Crystal  Space group  System  Method  Bulk modulus [GPa]  measured
Cd₃HgS₂Se₂  Pmm2  -  Stillinger-Weber (force field)  58  -
B2 MgAu  Pm-3m  -  GGA-PBE  82  -
NY  Fm3̄m  fixed ScN cell  GGA-PBE  397  -
AsGa  -  fixed GaP cell  GGA-PBE  107  unstrained AsGa (cubic, F-43m): bulk modulus = 75 GPa
Bi₂La₂PdPt  R3m  -  GGA-PBE  73  -
CdKNbO₆W  F4̄3m  -  PET-OMat-S (machine-learned potential)  171  -
InAl2As2P  P3m1  -  r²SCAN  73  -
RuSe2  Pnnm  -  PET-OMat-S+D3(BJ) (machine-learned potential)  144  -
Li₂O₆TeTi  Pmm2  -  CHGNet 0.3.0 (machine-learned potential)  92  -
Au₂Bi₄LuY  P4mm  -  GGA-PBE  64  -
HfHg₆Mg  P6̄m2  -  PET-OMat-S (machine-learned potential)  59  -
Mo₃Ni₂Si₁₀  I4/mmm  -  PET-OMat-S (machine-learned potential)  162  -
AgCo  P4/nmm  -  MACE-MPA-0 (machine-learned potential)  109  -
α-ZrSi  Pnma  -  GGA-PBEsol  152  -
monoclinic O₂Zr  -  -  PET-OMat-S (machine-learned potential)  191  bulk modulus = 210 GPa (O2Zr type, 7-coordinated)
alpha-Fe  -  -  r²SCAN  179  bulk modulus = 160 GPa (bcc)